The (001) facet of Ag3SbTe4 in I-42m was studied in r2SCAN meta-GGA, where its surface energy per unit area equals 0.22 J m-2. Within r2SCAN meta-GGA, KAsP2O7 in P-1 (no spin) is found to have a mean atomic volume of 15.7 Å³ per atom. Within r²SCAN+rVV10, GaInSe3 in Cmc21 is found to have a formation enthalpy of -0.65 eV per atom. Al3AuPt2Ti3Li2 in Imm2 was studied in HSE06 hybrid DFT, where its mean atomic volume equals 15.3 Å³ per atom. Within HSE06 hybrid DFT, Ca11Si6C6 in P21/c is found to have a total magnetic moment per atom of 0.00 μ_B/atom. NbLuO3 in Ima2 was studied in r²SCAN+rVV10, where its total magnetic moment per atom equals 0.00 μ_B/atom. Within DFT (PBEsol), Ga2Co4FeSc in I41/amd is found to have a total magnetic moment per atom of 0.63 μ_B/atom. Within r²SCAN+U, the (0001) facet of In3Ni4YO14 in R-3m (non-spin-polarized) (remark: may be polar) is found to have a surface energy per unit area of 1.47 J m-2. The (001) surface of ZrNb2SbTe6 in I4/mmm was studied in r²SCAN+rVV10 (remark: may be polar), where its surface energy per unit area equals 0.83 J m-2. Within DFT (PBEsol), V3C2H in R-3m is found to have a total magnetic moment per atom of 0.00 μ_B/atom. ordered Cu2Ga2.5Al0.5 in P-3m1 was studied in r2SCAN meta-GGA, where its total magnetic moment per atom equals 0.00 μ_B/atom. Within time-dependent r²SCAN, VMnS3 in P21/m is found to have a main peak position of the TDDFT energy-loss function of 22.1 eV. Within r²SCAN+rVV10, MgZn7Te8 in F-43m is found to have a formation enthalpy of -0.58 eV per atom. SbAs in P63mc was studied in Meep, on r²SCAN with the gap of HSE06, where its 365 nm extinction ratio as a wire-grid polarizer equals 28.8 dB and its pass-axis transmittance of the wire grid at 365 nm equals 63 %. Bi3SbS6 in R3 was studied in HSE06 hybrid DFT, where its calculated bandgap energy equals 1.36 eV. Within r²SCANh, Ba3CaMg5Bi6 in P31m is found to have a total magnetic moment per atom of 0.00 μ_B/atom. Within r2SCAN meta-GGA, Ruddlesden–Popper Sn2Sr3O7 in Cmc21 is found to have a shear modulus of 65 GPa and an E of 169 GPa. SrCu2O3 in Cmmm was studied in r²SCAN+U, where its mass density equals 5.50 g cm⁻³ and its energy above the convex hull of competing phases equals 10 meV atom⁻¹. Within r2SCAN meta-GGA, Hf3ScN4 in Pm-3m is found to have a current spin polarisation (positive for majority spin) of 0.00 %, a minimum plasma frequency over all directions of 8.03 eV, an intraband plasma frequency maximised over crystal directions of 8.03 eV, a ρλ of 8.3 10⁻¹⁶ Ω m², a (ρλ)_min (best transport axis) of 8.3 10⁻¹⁶ Ω m² and a ρλ along the worst axis of 8.3 10⁻¹⁶ Ω m². InPrRb2Cl6 in P21/c was studied in r²SCAN+rVV10 (remark: 4f levels left out), where its calculated bandgap energy equals 3.52 eV. ScLiP2S6 in P-31c was studied in HSE06+D3, where its calculated direct gap Eg^dir equals 3.10 eV, its mass density equals 2.59 g cm⁻³ and its energy above the convex hull of competing phases equals -29 meV atom⁻¹. The (112) facet of alpha-ThSi2-type LaSi2 was studied in r2SCAN meta-GGA, where its WF equals 3.69 eV. Within r2SCAN meta-GGA, Al4GeO8 in P21 is found to have a formation enthalpy of -2.94 eV per atom. Within AMSET without the carriers' screening of phonons (r²SCAN's bands fitted to HSE06's, with spin-orbit coupling), Bi3LaBa3 in R3c (temperature: 900, bands: hse06, carriers: holes, doping: 19) is found to have a S (AMSET, p = 10¹⁹ cm⁻³, T = 900 K) of 246 uV/K, a maximum p-type power factor at 900 K from AMSET of 7.6 μW/(cm K²), a maximum p-type power factor along the best axis at 900 K from AMSET of 8.3 μW/(cm K²), a best-to-worst-axis S²σ ratio at 900 K from AMSET, at the hole concentration that maximises the best-axis S²σ of 1.1 and a peak p-type ZT at 900 K with an assumed lattice thermal conductivity of 0.48. The (102) facet of K2GeH2 in P-1 was studied in r2SCAN meta-GGA (remark: perhaps lowered by a distortion), where its surface energy per unit area equals 0.15 J m-2. Ti4RbGe4Te4 in Cmmm was studied in r2SCAN meta-GGA, where its K0 equals 41 GPa. Ga3CaNaP4 in P2221 was studied in r2SCAN meta-GGA, where its formation enthalpy equals -0.62 eV per atom. Within r²SCANh, CuBiSe2 in R-3m is found to have a total magnetic moment per atom of 0.00 μ_B/atom. HfIn6S8 in Fm-3m was studied in r2SCAN meta-GGA, where its mean atomic volume equals 23.2 Å³ per atom. Within r2SCAN meta-GGA, Sc4Ge2O4Te in C2/c (non-spin-polarized) is found to have a mass density of 4.83 g cm⁻³, a cohesion energy of 6.02 eV per atom and an electronic DOS g(EF) of 0.109 per eV per atom. Bi3LuO6 in Ia-3 was studied in r2SCAN meta-GGA, where its K0 equals 124 GPa. Zr5TiN6 in C2/m was studied in isotropic Eliashberg theory in r²SCAN, where its superconducting Tc within the isotropic approximation to Eliashberg theory equals 14.0 K.